Calculated properties

the gas-phase dissociation BMe2(OSiH3) → BMe2 + SiH3O was studied in PBE0-D3(BJ)//ωB97X-D3(BJ) (remark: not checked against measurements), where its bond dissociation energy at 0 K equals 6.20 eV.

The reaction O-H* + HfCl4 → O-HfCl3* + HCl at a full inhibitor layer of acetic acid (bound by AcOH + OH* → C2H3O2* + H2O; 3.4 per nm²), less one molecule per cell, on W native oxide, modeled as a-WO3 with 4.1 OH/nm² (1.46 nm² periodic slab model) was studied in HSE06-D3(BJ)//r2SCAN+rVV10 (remark: not checked against measurements; a structure isn't fully relaxed; one patch of a glass that a learned potential made), where its activation barrier (from the adsorbed state) equals 1.03 eV.

Within rev-vdW-DF2 + harmonic transition-state theory, outward diffusion of O at the ferromagnetic Co(0001) surface (2.1 O atoms/nm², from its most stable site up to 2.15 Å deep to that on the surface) is found to have a log10 of the rate constant in s⁻¹ (200 °C) of 12.5, a log10 of the rate constant in s⁻¹ (300 °C) of 12.5 and a log10 of the rate constant in s⁻¹ (400 °C) of 12.6.

Within DFT-r2SCAN, a Ga atom (neighbours O at 1.85, 1.85 and 1.89 Å; nearest metal Zn at 2.61 Å; 2.51 Å from the defect) with the most spin in its sphere at an O vacancy holding one H (charge 0; as H on metal; the missing O was bonded to 2 Ga and 1 Zn; nearest metals Ga at 1.9 Å, Ga at 2.0 Å, Ga at 2.5 Å, Zn at 2.5 Å and Zn at 3.1 Å) in amorphous Ga-Zn-O with Ga:Zn = 1:5 (remark: a learned potential made the glass; this form is never the stable one in HSE06) is found to have a net s spin on the atom (in its PAW sphere) of 0.091 electrons, a net p spin on the atom (in its PAW sphere) of 0.107 electrons and a net d spin on the atom (in its PAW sphere) of 0.006 electrons.

Within r2SCAN on HSE06 geometries, Cu_Ti in tetragonal SrTiO3 in I4/mcm, no. 140 (charge -1, spin 1, about C1 symmetry, nucleus: O with 2 Ti at 1.95 to 2.00 Å and 2 Sr at 2.68 to 2.69 Å, 5.84 Å from the atom with the most spin, mean of 2 alike) (remark: some of the distortion may be the host's own) is found to have a quadrupole coupling eQVzz/h of ¹⁷O of -1.20 MHz and a net spin on the atom (in its Voronoi cell) of 0.014 electrons.

A C atom (in C8H8O2Ru; bonded to H, 2 C and Ru; one of 4 alike) of reacted tricarbonyl(1,3-cyclohexadiene)ruthenium (split into C8H8O2Ru (on W) and CO (on W)) on clean (110) surface of tungsten (adsorbed at an areal density of 0.88/nm²) was studied in PBEsol ΔSCF on r2SCAN+rVV10 geometries (remark: not checked against measurements; other products may be lower), where its core-level C 1s binding-energy shift (relative to C bonded to H, 2 C and Ru in gaseous Ru(chd)(CO)3, 1.43, 1.51 and 2.22 Å from its heavy neighbours, after adding the adsorbate-free surface's work function) equals -1.54 eV.

Within HSE06 + Boltzmann transport with a constant mean free path, Ru9Zn7Sb8 in Fm-3m (r2SCAN structure) (remark: the same calculation in r2SCAN missed its lab check; the mean Hall coefficient's sign depends on the scattering that is assumed) is found to have an apparent carrier density from the size of the mean Hall coefficient at 295 K of 2.23 ×10²² cm⁻³ and a Hall mobility at 295 K per nm of mean free path of 0.652 cm²/(V s).

A Cl atom (bonded to Al and 2 Ni of the surface) of reacted SiHCl3 (split into Cl2HSi (on Ni) and Cl (on Al and Ni)) on clean (110)-oriented NiAl surface (adsorbed at an areal density of 1.08/nm²) was studied in r2SCAN ΔSCF on r2SCAN+rVV10 geometries (remark: its lab check passed, but had no case like this; other products may be lower), where its core-level Cl 2p3/2 binding energy (from the Fermi level, calibrated to one measured line) equals 198.89 eV.

the TiN/Al0.67Sc0.33N/TiN stack in short circuit ((0001)-oriented wurtzite film, Ti-terminated (111) electrodes) (12 cation layers thick, ordered alloy with zigzag minority-cation chains, rocksalt TiN strained to match the film, abrupt interfaces, single domain, layers numbered from the interface the polarization points away from) was studied in r2SCAN+rVV10 (remark: not checked against measurements; the electrode is strained by up to 5.6%), where its mean cation Bader charge in cation plane 7 equals 2.23 e, its mean cation Bader charge in cation plane 8 equals 2.23 e, its mean cation Bader charge in cation plane 9 equals 2.23 e, its mean cation Bader charge in cation plane 10 equals 2.23 e, its mean cation Bader charge in cation plane 11 equals 2.22 e and its mean cation Bader charge in cation plane 12 equals 1.75 e.

Within LAK on r2SCAN geometries, a Ga atom (with a share of the trapped electrons; neighbours O at 1.91, 1.92 and 1.95 Å; nearest metal Ga at 2.54 Å; 4.11 Å from the defect) at an O vacancy holding one H (charge -1; as H on metal; the missing O was bonded to 1 In, 1 Ga and 2 Zn; nearest metals Ga at 1.9 Å, In at 2.2 Å, Zn at 2.2 Å, Zn at 2.7 Å and Zn at 3.6 Å) in InGaZnO4 quenched into the amorphous state at 270 K ps⁻¹ (remark: such values missed their lab check; a learned potential made the glass; it may ionize in a larger cell; metals trap two of the electrons, and in HSE06 such forms are almost never as stable as charge +1) is found to have a quadrupole coupling C_Q of ⁷¹Ga of -24.5 MHz and a field-gradient asymmetry η of 0.24.

An ordered monolayer of the phosphonic acid C8H19O3P (R-PO(OH)2 → RPO3* + H2, R = octyl) on (111) face of bare copper was studied in rev-vdW-DF2 (remark: not checked against measurements; a small difference, which magnifies errors), where its reaction energy per added molecule (on going from 3.64 to 4.55 per nm², negative if favourable) equals -2.6 eV.

P on O's site in alpha-Al2O3 in R-3c (charge -1, no free-carrier scattering, 1e20 defects/cm³) was studied in r2SCAN + T-matrix and Boltzmann transport (remark: this method missed its lab check on dopants that give free carriers; the defect's scattering is probably a little low), where its mean phonon-defect scattering rate from the force-constant change alone (2 THz) equals 1.3 ns⁻¹, its mean phonon-defect scattering rate from the force-constant change alone (3 THz) equals 7.6 ns⁻¹, its mean phonon-defect scattering rate from the force-constant change alone (4 THz) equals 33 ns⁻¹, its mean phonon-defect scattering rate from the force-constant change alone (6 THz) equals 240 ns⁻¹, its mean phonon-defect scattering rate from the force-constant change alone (8 THz) equals 210 ns⁻¹ and its mean phonon-defect scattering rate from the force-constant change alone (12 THz) equals 220 ns⁻¹.

the decomposition of the NbF adsorbate to Nb and F adatoms on silicon-terminated NbSi2(10-12) was studied in RPBE//rev-vdW-DF2 (remark: this method puts whole depositions too far uphill; the surface itself rearranges), where its reaction energy (each species adsorbed separately) equals 1.08 eV.

Al in Fm-3m, no. 225 (pulled along [111] under a steady isostatic pressure of 4 GPa, otherwise free to deform, stress and strain zeroed after pressurization) was studied in DFT-PBEsol, where its true tensile stress (at 15% tensile strain) equals 12.2 GPa.

An O atom (bonded to 3 In and 1 Ga; 3.75 Å from the defect) at an O vacancy holding one H (charge -1; as H on metal; the missing O was bonded to 2 In, 1 Ga and 1 Zn; nearest metals Zn at 1.8 Å, In at 1.8 Å, Zn at 2.5 Å, In at 2.7 Å and In at 3.5 Å) in amorphous InGaZnO_x (In/Ga/Zn molar ratio 4/1/1) was studied in DFT-r2SCAN (remark: not checked against measurements; a learned potential made the glass; it may ionize in a larger cell; metals trap two of the electrons, and in HSE06 such forms are almost never as stable as charge +1; without the cell's charged background, about 0.2 eV higher per unit of positive charge; with the core hole its sign may differ), where its initial-state O 1s binding-energy shift (relative to its element's mean in the defect-free film) equals 0.05 eV and its initial-state O 1s binding-energy shift (relative to the same atom without the defect) equals 0.09 eV.

Within ωB97M-V//ωB97X-D3(BJ), the gas-phase dissociation AsMe⁺ → As + CH3⁺ (remark: not checked against measurements) is found to have a dissociation energy at 0 K of 3.68 eV.

pseudomorphic Os on clean TiC(100) was studied in RPBE (remark: the same calculation in r2SCAN+rVV10 missed its lab check on wetting), where its energy per atom to add monolayer 1 from the unstrained bulk metal (negative if it wets) equals 1.67 eV, its energy per atom to add monolayer 2 from the unstrained bulk metal equals -0.19 eV, its energy per atom to add monolayer 3 from the unstrained bulk metal equals 0.95 eV, its change in surface energy from the first monolayer, against the bulk metal equals 2.87 J/m² and its binding energy per atom of the first monolayer against free atoms (positive if bound) equals 5.92 eV.

Al(CH3)2(ads) → Al(CH3)(ads) + CH3(ads) on mixed-terminated (Al/Ir) IrAl(110) was studied in harmonic transition-state theory on optB88-vdW//rev-vdW-DF2 (remark: the same calculation in rev-vdW-DF2 missed its lab check on barriers), where its log10 of the forward rate constant in s⁻¹ (200 °C) equals 10.4, its log10 of the forward rate constant in s⁻¹ (300 °C) equals 10.8, its log10 of the forward rate constant in s⁻¹ (400 °C) equals 11.1 and its log10 of the backward rate constant in s⁻¹ (300 °C, per site at unit coverages) equals 6.1.

HCOOH(ads) → COOH(ads) + H(ads) on Mo(110) at an O precoverage of 10.7 nm⁻² (periodic surface cell of 1.12 square nanometres) was studied in optB88-vdW//rev-vdW-DF2 (remark: not checked against measurements; the layer rearranges into a lower form than its reference; the layer has a lower arrangement that the search missed), where its reaction energy (each species adsorbed separately) equals -0.52 eV.

the surface reaction SiClN(CH3)2* → SiN(CH3)2* + Cl* on the Si-terminated IrSi(011) surface (axes b < a < c) was studied in r2SCAN+rVV10//rev-vdW-DF2 (remark: the same calculation in rev-vdW-DF2 missed its lab check), where its activation barrier from the adsorbed reactant equals 0.82 eV.

An O atom (bonded to 1 In, 1 Ga and 1 Zn at 1.85 to 2.19 Å) in amorphous InGaZnO_x (In/Ga/Zn molar ratio 2/1/2) (quenched structure 3, no defects) was studied in r2SCAN with semicore states (remark: such values missed their lab check; a learned potential made the glass), where its quadrupole coupling C_Q of ¹⁷O equals 4.30 MHz.

Within LAK + Boltzmann transport with a constant mean free path, Pt5TlAs in P4/mmm, no. 123 (structure optimized with r2SCAN) (remark: not checked against measurements) is found to have a transverse orbital magnetoresistance Δρ/ρ (averaged over three axes, with field times mean free path at 100 T nm) of 1.6 %, a transverse orbital magnetoresistance Δρ/ρ (averaged over three axes, with field times mean free path at 1000 T nm) of 46 %, a longitudinal orbital magnetoresistance Δρ/ρ (averaged over three axes, with field times mean free path at 100 T nm) of 0.35 % and a longitudinal orbital magnetoresistance Δρ/ρ (averaged over three axes, with field times mean free path at 1000 T nm) of 10 %.

Within r2SCAN+rVV10 with PBEsol's Born charges and ε∞, rocksalt-structured MgO ((001) film clamped to the lattice of VN, space group I4/mmm, pseudocubic axes a ≤ b, single domain at 0 K and fixed strain) (remark: not checked against measurements; r2SCAN+rVV10 misses the rise in permittivity seen in real (Be,Mg)O films) is found to have a mean static permittivity of 9.10, a static permittivity normal to the film of 12.0, a static permittivity along a of 7.66, a static permittivity along b of 7.66 and a static permittivity along c of 12.0.

Within CCSD(T)//ωB97X-D3(BJ), AlF3 + SiH4 → Al(SiH3)F2 + HF (silylation, gas phase) (remark: not checked against measurements) is found to have a reaction enthalpy at 298 K of 166.8 kJ/mol.

wurtzite GaN co-doped with Mg (25% of cation sites) and Ta (12.5% of cation sites) (cell and ions relaxed to zero stress, one Ga30Mg12Ta6N48 SQS cell, single ferroelectric domain) was studied in r2SCAN+rVV10 (remark: this method missed its lab check), where its piezoelectric constant d33 equals 7.0 pm/V, its piezoelectric constant d31 equals -2.8 pm/V, its piezoelectric constant d15 equals -3.3 pm/V and its piezoelectric constant d33,f of a clamped film (along c) equals 4.80 pm/V.

Within DFT-r2SCAN, V_O near the orthorhombic Hf0.5Zr0.5O2(100)/amorphous SiO2 interface (1.9 Å into the amorphous SiO2 from interface 1, at a site bonded to 2 Si, Fermi level at the VBM of orthorhombic Hf0.5Zr0.5O2, against O2 molecules) (remark: one site in one model; not checked against measurements) is found to have a formation energy (charge +1) of 4.64 eV and a formation energy (charge 0) of 4.97 eV.

The reaction O-H* + MoCl5 → O-MoCl4* + HCl at a full inhibitor layer of bis(dimethylamino)dimethylsilane (bound by SiMe2(NMe2)2 + H* → SiC4H12N* + C2H7N; 2.3 per nm²), less one molecule per cell, on hydroxylated monoclinic ZrO2(-111) with 4.5 bridging OH nm⁻² (1.33 nm² periodic slab model) was studied in r2SCAN+rVV10, where its Bader charge of the reacting O atom at the transition state equals -1.00 e, its Bader charge of the reacting H atom at the transition state equals 0.51 e, its Bader charge of the reacting Mo atom at the transition state equals 2.23 e and its Bader charge of the reacting Cl atom at the transition state equals -0.52 e.

The hop of a host Cu atom into an adjacent Cu vacancy in Cu2Al3 in P-3m1, no. 164 (hop length 2.85 Å, hop vector (0.33, 0.67, 0.32) in units of the lattice vectors a, b, c) was studied in r2SCAN + a wind-force scattering model (remark: this method missed its lab check; another atom leaves its site on the way; the jump passes through an intermediate minimum), where its electron-wind coefficient K, the wind's effective charge times the resistivity (negative if pushed along the electron flow) (current along the jump) equals -109 μΩ cm, its electron-wind coefficient K, the wind's effective charge times the resistivity (negative if pushed along the electron flow) (current along c) equals -110 μΩ cm and its electron-wind coefficient K, the wind's effective charge times the resistivity (negative if pushed along the electron flow) (current across c) equals -108 μΩ cm.

interstitial O at the Σ5 (310)[001] symmetric tilt grain boundary in CsCl-type RuAl (1.18 solute atoms per nm²) was studied in DFT-r2SCAN, where its shortest O-Al distance equals 1.78 Å, its shortest O-Ru distance equals 2.24 Å, its Bader charge of the O solute equals -1.70 e and its expansion normal to the boundary, relative to the clean one equals 0.08 Å.

The reaction Si-O + HBr → Si-Br + H-O of one molecule with one Si-O bond in P-doped silica glass (PSG, atomic P/Si = 1/8, Si32P4O74 supercell) (minimum from a search over such bonds) was studied in r2SCAN on r2SCAN+rVV10 geometries (remark: barely checked against measurements; the glass is a bond-switching model; probably about 0.2 eV too low, to judge by coupled cluster on molecules), where its transition-state energy (relative to the free gas and the empty glass) equals 0.87 eV.

layered hexagonal Al0.75Sc0.25N (layers constrained to be planar) doped with 6.25% Mg on the cation sublattice and charge-compensated by 2.08% vacancies on the N sublattice (σ = 0, single SQS configuration, Al33Sc12Mg3N47) was studied in DFT (LDA) (remark: not checked against measurements), where its energy relative to the wurtzite phase equals 39.1 meV per formula unit.

Within r2SCAN-D4//PBE0-D3(BJ), the gas-phase reaction SiCl2(CH3)2 → C2H6 + SiCl2 (remark: not checked against measurements) is found to have a reaction enthalpy at 298 K of 229.2 kJ/mol.